DFT results

Calculations on KMgCuS2 (P2/c) (sheared by +1.5% between the [001] and [010] axes) with DFT (PBEsol) yield a mean electronic dielectric constant ε∞ of 4.479 and a n∞ (orientational average) of 2.116.
Calculations on In2Ga2PSb3 (P3m1) with DFT (PBEsol) yield a formation energy from the elements of -0.04 eV atom⁻¹.
With r2SCAN meta-GGA, we obtain for CdSnZn2Te4 (I-4) (uniaxial [001] strain of +0.75%) (remark: without LO-TO splitting) a maximum zone-center phonon frequency (no LO-TO splitting) of 171 cm⁻¹.
Calculations on Au2InAlS2Se2 (C2) (-2% biaxial strain in the (010) plane) with r2SCAN meta-GGA yield an E(ε) − E(0) of 4.348 meV/atom and an average in-plane stress (tensile positive) of -1.441 GPa.
Calculations on Mg2AgInTe4 (I-42m) with DFT (PBEsol) yield a reciprocal of the direction-averaged inverse hole effective mass of 0.258 m_0, a Voigt–Reuss–Hill shear modulus of 12.56 GPa, a polycrystalline Young's modulus (Hill) of 34.07 GPa, a C11 of 50.35 GPa and a C12 of 35.37 GPa.
With r2SCAN meta-GGA, we obtain for CaWS4 (I4_1/a) a formation energy from the elements of -1.09 eV atom⁻¹.
With r2SCAN meta-GGA, we obtain for MoRu2 (P-6m2) a room-temperature resistivity of 20.0 μΩ·cm.
With DFT-LDA, we obtain for Cd4Al2AsPN8 (Pm) an electron effective mass m* of 0.24 m_0.
Calculations on ScCu4Cd (F-43m) (+2.4% biaxial strain in the (110) plane) with DFT (PBEsol) yield an electronic DOS in a window of about ±0.2 eV centered on the Fermi energy of 0.509 states/eV per atom, an E(ε) − E(0) of 11.77 meV/atom and an average in-plane stress (tensile positive) of 5.301 GPa.
Calculations on CaMgBi (I4/mmm) with HSE06 hybrid DFT yield an electronic DOS in a window of about ±0.2 eV centered on the Fermi energy of 0.178 states/eV per atom, a Voigt–Reuss–Hill shear modulus of 26.46 GPa, a polycrystalline Young's modulus (Hill) of 65.15 GPa, a C11 of 74.81 GPa, a C12 of 33.81 GPa and a C13 of 15.90 GPa.
Calculations on Rb3AuCl2 (I4/mmm) with MS1 yield a reciprocal of the direction-averaged inverse hole effective mass of 1.187 m_0.
With DFT (PBEsol), we obtain for V4Mn5Os (Cmmm) a volume of 11.7 Å^3/atom.
With r2SCAN+SOC, we obtain for FeV (Pm-3m) (-3% biaxial strain parallel to (001)) (remark: doubtful) an electronic DOS in a window of about ±0.2 eV centered on the Fermi energy of 0.909 states/eV per atom, a maximum spin magnetic moment on a single atom of 2.173 Bohr magnetons and a magnitude of the largest atomic orbital magnetic moment of 0.037 Bohr magnetons. In the lab, unstrained FeV (Pm-3m) shows an ordered moment of 0.91 μB (for Fe, ordered alloy, average Fe moment).
With PBEsol+SOC, we obtain for TaW2Ru2 (I4/mmm) an electronic DOS in a window of about ±0.2 eV centered on the Fermi energy of 1.110 states/eV per atom.
With DFT-LDA, we obtain for Ta3NbRh4 (I4/mmm) a lowest zone-center optical phonon frequency (negative if imaginary) of 76.11 cm⁻¹.
With PBEsol+U, we obtain for BaAg2TiF8 (P2/m) (-1.5% biaxial strain parallel to (100)) an E(ε) − E(0) of 2.167 meV/atom and an average in-plane stress (tensile positive) of -1.494 GPa.
Calculations on stannite Cu2HgSiTe4 with r2SCAN meta-GGA yield a formation energy from the elements of -0.15 eV atom⁻¹.
Calculations on RuCuGa2 (P4/mmm) with HSE06 hybrid DFT (remark: doubtful) yield a mean Fermi velocity ⟨vF⟩ of 8.875 10⁵ m/s.
With SOGGA11, we obtain for Sn2GeSe3 (P3m1) (+0.8% biaxial strain parallel to (11-20)) (remark: doubtful) an E(ε) − E(0) of 0.870 meV/atom and an average in-plane stress (tensile positive) of 0.801 GPa.
With r2SCAN+D3(BJ)-ATM, we obtain for Cu3NbSe3Te (R3m) a lowest zone-center optical phonon frequency (negative if imaginary) of 72.13 cm⁻¹, a mean electronic dielectric constant ε∞ of 7.693 and a n∞ (orientational average) of 2.774.
Calculations on Al2Te5 (Cmc2_1) (ε_biax = +2% in the (001) plane, all other strains zero) with rVV10 (remark: without LO-TO splitting) yield a maximum zone-center phonon frequency (no LO-TO splitting) of 352 cm⁻¹.
With DFT (PBEsol), we obtain for HfSnS2Se2 (Imm2) a formation energy from the elements of -0.87 eV atom⁻¹.
Calculations on Sr2MnZnO2Te2 (Cm) with DFT (PBEsol) yield an electron effective mass m* of 1.48 m_0.
Calculations on alpha′-Ag3In (Pm-3m) with DFT (PBEsol) yield a room-temperature resistivity of 5.1 μΩ·cm.
Calculations on Au2CuSbSe4 (I-42m) (external pressure of 1.5 GPa) with DFT (PBEsol) yield a lowest zone-center optical phonon frequency (negative if imaginary) of 20.26 cm⁻¹.
With HSE06 hybrid DFT, we obtain for wurtzite SiGe (P6_3mc) (+1.2% biaxial strain parallel to (0001)) a theoretical smallest valence-to-conduction band gap at the same k-point of 0.916 eV.
With r2SCAN meta-GGA, we obtain for ZrV3N4 (I4/mmm) a theoretical E_gap of 0.00 eV.
With DFT (PBEsol), we obtain for ZrAgGa (P6_3/mmc) a volume of 17.8 Å^3/atom.
With DFT (PBEsol), we obtain for Ra2SrCaBr8 (C2/m) (uniaxial [010] strain of +1%) (remark: without LO-TO splitting) a maximum zone-center phonon frequency (no LO-TO splitting) of 157 cm⁻¹.
With r2SCAN meta-GGA, we obtain for CdLa3Y2 (P4/mmm) a ρλ product along [001] of 36.73 10⁻¹⁶ Ω m².
Calculations on Ta2NbPt3Al6 (Cmmm) with HISS yield an electronic DOS in a window of about ±0.4 eV centered on the Fermi energy of 0.347 states/eV per atom.
With LDA+U, we obtain for Sc3CuO6 (P-1) an electron effective mass m* of 1.40 m_0.